TbPtAl in Pnma, (101) surface, ending in TbPt over Tb | r²SCAN | out-of-plane displacement of outer platinum atoms (positive away from the slab centre) -0.28 angstrom | out-of-plane displacement of outer terbium atoms (positive away from the slab centre) -0.08 angstrom